Crystal, Symmetry, Theory, Result
AgAl3O5, P-1, r2SCAN, crystal density 4.97 g cm⁻³; decomposition energy ΔEd (compound minus competing phases) 37 meV atom⁻¹; cohesive energy Ec 5.87 eV atom⁻¹
NaV(SO4)F2, P21/c, r2SCAN+U, crystal density 2.96 g cm⁻³; decomposition energy ΔEd (compound minus competing phases) 6 meV atom⁻¹
CrVO3, R32, r2SCAN+U, crystal density 5.04 g cm⁻³; decomposition energy ΔEd (compound minus competing phases) 13 meV atom⁻¹
In2HfO5, P21/c, r2SCAN, crystal density 8.16 g cm⁻³; decomposition energy ΔEd (compound minus competing phases) 88 meV atom⁻¹; cohesive energy Ec 5.67 eV atom⁻¹
YMn2GaGe, I4mm, r2SCAN, crystal density 6.25 g cm⁻³; decomposition energy ΔEd (compound minus competing phases) -17 meV atom⁻¹; cohesive energy Ec 4.02 eV atom⁻¹; DOS at EF 0.44 per eV per atom
AlZrMoS5, I-4m2, r2SCAN+rVV10, crystal density 3.95 g cm⁻³; decomposition energy ΔEd (compound minus competing phases) 21 meV atom⁻¹; cohesive energy Ec 5.23 eV atom⁻¹; DOS at EF 0.19 per eV per atom
CaZnSnN2, P21/m, r2SCAN, crystal density 5.70 g cm⁻³; decomposition energy ΔEd (compound minus competing phases) -47 meV atom⁻¹; cohesive energy Ec 3.84 eV atom⁻¹
Mg7B, I4/mmm, r2SCAN, crystal density 1.80 g cm⁻³; decomposition energy ΔEd (compound minus competing phases) 238 meV atom⁻¹; cohesive energy Ec 2.07 eV atom⁻¹; DOS at EF 0.39 per eV per atom
V9TlSn2, P-3c1, r2SCAN, crystal density 7.77 g cm⁻³; decomposition energy ΔEd (compound minus competing phases) 57 meV atom⁻¹; cohesive energy Ec 4.26 eV atom⁻¹; DOS at EF 0.59 per eV per atom
Sc2Si5Sb3, R3m, r2SCAN+rVV10, crystal density 4.22 g cm⁻³; decomposition energy ΔEd (compound minus competing phases) 238 meV atom⁻¹; cohesive energy Ec 4.30 eV atom⁻¹; DOS at EF 0.42 per eV per atom
YAgTa2Te6, P-1, r2SCAN+rVV10, crystal density 7.81 g cm⁻³; decomposition energy ΔEd (compound minus competing phases) 50 meV atom⁻¹; cohesive energy Ec 4.56 eV atom⁻¹; DOS at EF 0.34 per eV per atom
FeNb15O11, P4/mmm, r2SCAN, crystal density 7.42 g cm⁻³; cohesive energy Ec 6.64 eV atom⁻¹; DOS at EF 0.442 per eV per atom